Calculated properties

carbon-bridged OSG (SiCOH) with bridging CH$_{2}$:O = 1:3 (model Si$_{32}$C$_{16}$O$_{48}$H$_{32}$), reaction Si-O + HCl → Si-Cl + H-O of one molecule with one Si-O bond, single typical site: bond length 1.62 Å, Si under attack with 4 O neighbors, departing O with 2 Si neighbors and a bond angle of 144° by rev-vdW-DF2 on r2SCAN+rVV10 geometries (remark: barely checked against measurements; the glass is a bond-switching model; probably about 0.2 eV too low, to judge by coupled cluster on molecules; the attacked bond doesn't fully break) => transition state energy E$_{TS}$ (referenced to the free gas and pristine glass) 1.44 eV, ΔE‡ relative to the molecule's lowest minimum beside the bond 1.76 eV
OH-terminated a-MoO$_{3}$ (4.1 OH/nm²) as a model for molybdenum native oxide, reaction OH* + Hacac → acac* + H2O (Hacac = acetylacetone (enol)), A = 1.46 nm² per cell by rev-vdW-DF2//r2SCAN+rVV10 (remark: r2SCAN+rVV10 missed its lab check on barriers; one patch of a glass that a learned potential made) => E$_{TS}$ relative to the separated reactants -0.43 eV
amorphous WO3 with 4.1 OH per nm² (a model of tungsten's native oxide), reaction [C4H9S]* + MoO2Cl2 → Cl* + [C4H9S]MoO2Cl at a full inhibitor layer of butanethiol (bound by BuSH + OH* → C4H9S* + H2O; 4.1 per nm²), less one molecule per cell,, 1.46 nm² cell by ωB97M-V//r2SCAN+rVV10 (remark: not checked against measurements; from a constrained structure, not a true saddle; one patch of a glass that a learned potential made) => E$_{TS}$ relative to the separated reactants -0.01 eV, activation barrier from the adsorbed state 0.88 eV
non-crystalline Si$_{3}$N$_{4}$ with 4.3 surface NH$_{2}$ and 4.3 surface NH per square nanometer, reaction N-H* + Ru(C6H6)(chd) → N-Ru(C6H6)(chd·H)* (Ru(C6H6)(chd) = (benzene)(1,3-cyclohexadiene)ruthenium) at a full inhibitor layer of acetic acid (bound by AcOH + NH2* → C2H3O2* + NH3; 4.3 per nm²), A = 1.16 nm² per cell by optB88-vdW//r2SCAN+rVV10 (remark: not checked against measurements; a spectator ligand has slipped on or left its metal; its edge-sharing tetrahedra may be unusually reactive; one patch of a glass that a learned potential made; the slab has a lower form) => E$_{TS}$ relative to the separated reactants 0.99 eV, activation barrier from the adsorbed state 2.01 eV, change in transition-state energy on inhibition, inhibited minus uninhibited, most favourable site on each surface 0.40 eV, ΔE, separated reactants → adsorbed products 0.64 eV
bare tungsten(110), reaction Mo(C6H6)2 → Mo(C6H6)* + C6H6* at a full inhibitor layer of acetylacetone (enol) (bound by Hacac → C5H7O2* + ½ H2; 2.7 per nm²), A = 1.48 nm² per cell by r2SCAN+rVV10 (remark: not checked against measurements; a structure isn't fully relaxed; from a constrained structure, not a true saddle; the inhibitors move aside, over an unknown barrier) => E$_{TS}$ relative to the separated reactants 5.34 eV, activation barrier from the adsorbed state 6.00 eV, change in transition-state energy on inhibition, inhibited minus uninhibited, most favourable site on each surface 9.05 eV
bare ruthenium(0001), reaction Hf(NMe2)4 → C8H23HfN4* + H* (by C-H scission; Hf(NMe2)4 = tetrakis(dimethylamido)hafnium) at a full inhibitor layer of benzenethiol (bound by PhSH → C6H5* + S* + ½ H2; 1.9 per nm²), less one molecule per cell,, A = 1.57 nm² per cell by optB88-vdW//r2SCAN+rVV10 (remark: not checked against measurements) => E$_{TS}$ relative to the separated reactants -0.90 eV, activation barrier from the adsorbed state 0.61 eV, change in transition-state energy on inhibition, inhibited minus uninhibited, most favourable site on each surface 1.83 eV, ΔE, separated reactants → adsorbed products -1.73 eV
a-SiO$_{2}$ (4.1 OH/nm²), reaction O-H* + Ru(acac)3 → O-Ru(acac)2* + Hacac (Ru(acac)3 = tris(acetylacetonato)ruthenium) at a full inhibitor layer of (dimethylamino)trimethylsilane (bound by SiMe3(NMe2) + H* → SiC3H9* + C2H7N; 2.8 per nm²), less one molecule per cell,, A = 1.45 nm² per cell by HSE06-D3(BJ)//r2SCAN+rVV10 (remark: not checked against measurements; one patch of a glass that a learned potential made; the slab has a lower form; the top may be a constrained point on the way into the layer) => E$_{TS}$ relative to the separated reactants 1.07 eV
Cu$_{2}$O(100) model of the Cu native oxide, with 5.6 bridging OH sites per nm², reaction O-[C4H12NSi]* + MoCl5 → O-MoCl4* + [C4H12NSi]Cl at a full inhibitor layer of bis(dimethylamino)dimethylsilane (bound by SiMe2(NMe2)2 + H* → SiC4H12N* + C2H7N; 1.4 per nm²), less one molecule per cell,, A = 1.43 nm² per cell by r2SCAN+rVV10 (remark: not checked against measurements) => E$_{TS}$ relative to the separated reactants -0.35 eV, activation barrier from the adsorbed state 2.63 eV, ΔE, separated reactants → adsorbed products -1.56 eV, reaction energy between isolated reactants and isolated products -1.62 eV
amorphous AlN, reaction Al-N + H2 → Al-H + H-N of one molecule with one Al-N bond, at one 2.04 Å bond picked for a low transition state, with the attacked Al bonded to 4 N, and the leaving N to 4 Al at angles of 87°, 114° and 116° to the bond by PBE0-D3(BJ) on r2SCAN+rVV10 geometries (remark: barely checked against measurements; a learned potential made the glass; probably about 0.2 eV too low, to judge by coupled cluster on molecules; the search is unsure in glasses with a metal) => transition state energy E$_{TS}$ (referenced to the free gas and pristine glass) 0.60 eV, ΔE‡ relative to the molecule's lowest minimum beside the bond 0.34 eV
amorphous Al2O3 with 7.2 OH per nm², reaction O-H* + MoCl5 → O-MoCl4* + HCl at a full inhibitor layer of pyrrole (bound by pyrrole + OH* → C4H4N* + H2O; 2.7 per nm²), less one molecule per cell,, 1.11 nm² cell by optB88-vdW//r2SCAN+rVV10 (remark: not checked against measurements; an unconfirmed saddle; one patch of a glass that a learned potential made; the slab has a lower form) => E$_{TS}$ relative to the separated reactants -0.89 eV, activation barrier from the adsorbed state 0.88 eV, change in transition-state energy on inhibition, inhibited minus uninhibited, most favourable site on each surface 0.34 eV
amorphous SrTiO$_{3}$ network, reaction Ti-O + H2O → Ti-OH + H-O of one molecule with one Ti-O bond, lowest of all such bonds tested by r2SCAN+rVV10 (remark: barely checked against measurements; a learned potential made the glass; probably about 0.2 eV too low, to judge by coupled cluster on molecules; the search is unsure in glasses with a metal; the molecule may have easier ways to react; the attacked bond doesn't fully break; a higher saddle may lie on the way) => transition state energy E$_{TS}$ (referenced to the free gas and pristine glass) -0.64 eV
a-Ta$_{2}$O$_{5}$ (4.7 OH/nm²), reaction O-H* + Hf(NMe2)4 → O-Hf(NMe2)3* + HNMe2 (Hf(NMe2)4 = tetrakis(dimethylamido)hafnium) at a full inhibitor layer of acetic acid (bound by AcOH + OH* → C2H3O2* + H2O; 3.9 per nm²), less one molecule per cell,, A = 1.27 nm² per cell by optB88-vdW//r2SCAN+rVV10 (remark: not checked against measurements; from a constrained structure, not a true saddle; one patch of a glass that a learned potential made; the slab has a lower form) => E$_{TS}$ relative to the separated reactants -1.81 eV